DFT results

Crystal & Space group & Case & Method & Remark & Result & observed \\
\hline
CrNb9O7 & P4/mmm & - & r²SCAN & - & net moment 0.00 μB/atom & - \\
CrTa$_{7}$Nb$_{8}$S$_{8}$ & #99 & - & r2SCAN+rVV10 & - & energy of formation -0.74 eV/atom & - \\
CaIn2TiO6 & Pc & - & r²SCAN & - & net moment 0.00 μB/atom & - \\
TiAg$_{2}$ & #191 & - & optB86b-vdW & - & density 8.67 g/cm³; states at Fermi level 0.836 per eV per atom & - \\
Li$_{5}$Fe$_{3}$Zr$_{2}$Ti$_{2}$O$_{15}$ & #15 & - & r²SCAN & - & energy of formation -2.62 eV/atom & - \\
KMn$_{4}$IrAs$_{2}$ & #123 & - & r²SCAN & - & net moment 0.00 μB/atom & - \\
K$_{3}$SbTe$_{4}$ & #217 & - & r2SCAN+rVV10 & - & bulk modulus 15 GPa & - \\
CoMnO$_{3}$(OH) & #6 & (20$\bar{1}$) surface plane & r2SCAN+rVV10 & may be polar & surface energy 1.59 J/m2 & - \\
LiCoMn$_{3}$O$_{8}$ & #198 & element: Li & r2SCAN+U & - & mean binding energy of the Li 5.26 eV; mean voltage for removing all the Li 5.26 V; swelling with the Li, against the emptied crystal 1.0 %; energy above rivals with all the Li removed 116 meV per atom; largest strain on taking out all its Li 0.3 % & - \\
Co$_{2}$MnO$_{5}$(OH) & #8 & - & HSE06 & - & calculated least direct gap 0.77 eV & - \\
VPd$_{5}$ & #123 & double counting: fixed, bands: pbesol, kelvin: 600 & PBEsol+DMFT at 600 K with a fixed double counting, paramagnetic & - & paramagnet's gap by DMFT 0.0 eV; mass enhancement by DMFT 1.50; electronic heat capacity coefficient γ by DMFT, per formula unit 12.9 mJ/(mol K²); paramagnet's largest lasting local moment along one axis by DMFT 0.86 μB; largest instantaneous local moment along one axis by DMFT 2.09 μB & - \\
Co13Pt3 & Imm2 & - & r²SCAN & - & shear modulus 83 GPa; Young's modulus 222 GPa & - \\
stibnite-type BiSbSe$_{3}$ & - & - & r2SCAN+rVV10 & - & volume 28.0 Å³/atom & - \\
Zn$_{3}$BN$_{3}$ & #217 & - & r²SCAN & - & energy of formation -0.19 eV/atom & - \\
Ti$_{2}$Nb$_{3}$C & #5 & - & r²SCAN & - & energy of formation -0.36 eV/atom & - \\
CdMnGeO4 & Pnma & - & r2SCAN+U+rVV10 & - & energy of formation -1.81 eV/atom & - \\
CrFe3B3 & Pnma & - & r²SCAN & - & volume 8.7 Å³/atom & - \\
NiCoTe$_{3}$ & #166 & - & r2SCAN+rVV10 & - & energy of formation -0.17 eV/atom & - \\
Na$_{2}$GaBO$_{4}$ & #2 & - & r²SCAN & - & calculated band gap 3.91 eV & - \\
CuMg2GaS4 & I-4 & (110) surface & r²SCAN & - & surface energy 0.93 J/m2 & - \\
FeBeSi & #62 & - & HSE06 & - & calculated least direct gap 1.61 eV & - \\
wurtzite BeO & P63mc & - & diffusion Monte Carlo on cohesion (with LDA's fixed nodes) & - & cohesive energy by diffusion Monte Carlo 6.09 eV per atom & cohesive energy = 281 kcal/mol, or 6.093 eV per atom \\
CeYO3 & Pnma & - & HSE06 & - & calculated band gap 3.98 eV & - \\
LiFe$_{3}$Ni$_{3}$SiP$_{3}$ & #38 & - & r²SCAN & - & calculated band gap 0.00 eV & - \\